Simulation summary

compound	space group	case	theory	remark	result
B-Nb2O5	C2/c	Ni on Nb's site	r2SCAN	this charge state isn't settled	distance from the Ni atom to its nearest neighbour, O (charge +2) 1.81 Å; displacement of the Ni atom from the lattice site (charge +2) 0.53 Å; distance from the Ni atom to its nearest neighbour, O (charge +1) 1.82 Å; displacement of the Ni atom from the lattice site (charge +1) 0.40 Å; distance from the Ni atom to its nearest neighbour, O (charge 0) 1.81 Å; displacement of the Ni atom from the lattice site (charge 0) 0.28 Å
amorphous In-Ga-Zn oxide (In:Ga:Zn = 3:1:2)	-	O atom (bonded to 2 In and 2 Zn; 3.29 Å from the defect) at an O vacancy holding one H (charge -1; as H on metal; the missing O was bonded to 3 In and 1 Ga; nearest metals In at 2.0 Å, Ga at 2.1 Å, In at 2.2 Å, In at 2.2 Å and Zn at 3.3 Å)	HSE06 on r2SCAN geometries	such values missed their lab check; a learned potential made the glass; it may ionize in a larger cell; metals trap two of the electrons, and in HSE06 such forms are almost never as stable as charge +1	quadrupole coupling C_Q of ¹⁷O 2.49 MHz
non-crystalline SiO2 with 4.1 F atoms per square nanometre	-	etch step (*O)SiF3 + F(g) → *O• + SiF4(g) (F• breaking the last Si-O back bond, from the Si side; once the site has reacted with 1 HF), initial Si site coordination: 3 F at 1.56/1.56/1.57 Å + 1 O at 1.60 Å, A_cell = 1.45 nm²	HSE06-D3(BJ)//r2SCAN+rVV10 with a ωB97M-V cluster correction	r2SCAN+rVV10 missed its lab check on barriers; one patch of a glass that a learned potential made; one site of one small amorphous model; semilocal DFT tends to lower or remove radicals' barriers; the surface is metastable, as it has a lower form	activation barrier (from the adsorbed state) 0.04 eV; transition-state energy (relative to the separated reactants) 0.03 eV; reverse barrier (from the adsorbed products) 0.85 eV; overall barrier (largest rise from any state to a later one, desorption included) 0.29 eV
TiAl	P4/mmm	one He atom captured by the Ti monovacancy, V_Ti-trapped He, 4 Ti/8 Al coordination, V_Ti formation counted, referenced to He(g) and pure Ti	RPBE on rescaled r2SCAN geometries	not checked against measurements; run without spin, though r2SCAN would give the crystal moments	solution energy (without zero-point energy) 2.97 eV; solution energy (with zero-point energy from r2SCAN) 3.03 eV